First-principles data

PBEsol on HSE06 geometries run on alpha-aluminium oxide, Ni_{Al} center, charge -1, spin 1, about C3 symmetry, nucleus: O with 4 Al at 1.83 to 2.01 Å, 4.2 Å from the atom with the most spin, mean of 3 alike finished: a_iso(¹⁷O) = -1.51 MHz, axial component of the ¹⁷O hyperfine tensor, (A∥ − A_iso)/2 = -0.40 MHz, ¹⁷O nuclear quadrupole coupling e²Qq/h = 2.14 MHz, N↑ − N↓ in the atom's Voronoi cell = 0.004 electrons
r2SCAN on HSE06 geometries run on baddeleyite-type hafnium dioxide, Ta_{Hf}-N_{i} pair, charge +1, spin 1/2, about C1 symmetry, nucleus: O with 1 Ta at 2.00 Å and 2 Hf at 2.09 to 2.14 Å, 2.93 Å from the atom with the most spin (remark: this charge is never the stable one; in a test radical the isotropic part was over 25% off the all-electron value) finished: a_iso(¹⁷O) = -5.48 MHz, axial component of the ¹⁷O hyperfine tensor, (A∥ − A_iso)/2 = -3.52 MHz
r2SCAN on HSE06 geometries run on monoclinic zirconium oxide, Tc_{Zr} center, charge +1, spin 1, about C1 symmetry, nucleus: O with 1 Tc at 2.09 Å and 3 Zr at 2.19 to 2.34 Å, 2.09 Å from the atom with the most spin (remark: in a test radical the isotropic part was over 25% off the all-electron value) finished: a_iso(¹⁷O) = -5.09 MHz, axial component of the ¹⁷O hyperfine tensor, (A∥ − A_iso)/2 = 3.16 MHz
HSE06 run on hafnium zirconate (space group Pc, no. 7), Au_{Hf} center, polar orthorhombic phase, Hf and Zr in alternate (001) planes, charge -2, spin 1/2, about C1 symmetry, nucleus: O with 1 Hf at 2.14 Å, 2 Zr at 2.15 to 2.23 Å and 1 Au at 2.24 Å, 2.24 Å from the atom with the most spin finished: a_iso(¹⁷O) = -54.0 MHz, axial component of the ¹⁷O hyperfine tensor, (A∥ − A_iso)/2 = -15.0 MHz, ¹⁷O nuclear quadrupole coupling e²Qq/h = -1.88 MHz, η_Q = 0.31, N↑ − N↓ in the atom's Voronoi cell = 0.089 electrons, atomic s spin population ρ_s (PAW sphere) = 0.007 electrons